Computed values

At the GGA-PBEsol level, zinc at the gold position in Pd2NiAu (space group P4/mmm) (1 in 8) (remark: doubtful: the average over energy may be far from the value at the Fermi level itself, and can even change the other way) shows a spin polarization around the Fermi energy of -47.79 %.
At the GGA-PBEsol level, silicon at the gallium position in In2GaP2Sb (space group Imm2) (1 in 5) (remark: doubtful: it relaxed to a cell whose proportions differ from the given one's by over 8%) shows an energy of substitution of 1.14 eV.
At the MACE-MPA-0 (machine-learned potential) level, zirconium at the titanium position (13-fold site) in Ti4Rh3Co (space group P4/mmm) (1 in 16) shows an energy of substitution of 0.34 eV.
According to GGA-PBEsol, the (001) facet of alpha-gallium(II) bromide (15.0 Å film) has a γ_surf of 0.03 J/m^2.
According to HSE06 hybrid DFT, MnHg7S8 (space group P-4m2) (far pair) has a calculated widest band gap in the vicinity of the Fermi level of 0.519 eV, a calculated occupied-unoccupied gap of 0.519 eV, a total spin magnetic moment of the cell of 10 μ_B and a max. atomic spin moment m_s of 4.441 μ_B.
According to HSE06 hybrid DFT, arsenic at the tellurium position (site 2 of 3) in Cd2ZnTe3 (space group Cc) (1 in 18) has a calculated widest band gap in the vicinity of the Fermi level of 1.601 eV and a calculated occupied-unoccupied gap of 0.000 eV.
According to r2SCAN+D3(BJ), the (110) facet of Zr2NbAg (space group P4/mmm) (9.6 Å film) has a γ_surf of 2.07 J/m^2.
According to r2SCAN meta-GGA, a (100)-oriented film of Mn5Ge (about 7 Å thick) has a N(E) within ~0.2 eV of E_F of 1.014 states/eV per atom, a spin polarization around the Fermi energy of -17.96 % and a max. atomic spin moment m_s of 3.848 μ_B.
According to r2SCAN-L, FeRh4AuGa2 (space group P4/mmm) has a N(E) within ~0.4 eV of E_F of 0.707 states/eV per atom, a spin polarization around the Fermi energy of -2.05 % and a max. atomic spin moment m_s of 3.123 μ_B.
At the vdW-DF-cx level, the (100) facet of TaCo2Ni (space group I-4m2) (7.2 Å film) (remark: doubtful: it includes the strain energy of another functional's geometry) shows a γ_surf of 3.43 J/m^2.
At the DFT-LDA level, a neutral Y vacancy in SrMg9Y2 (space group R-3m) (48-atom cell) shows a N(E) within ~0.4 eV of E_F of 0.822 states/eV per atom.
According to r2SCAN+SOC, the (100) surface of La2Zn2In (space group P4/mbm) (7.2 Å film) has a γ_surf of 0.96 J/m^2.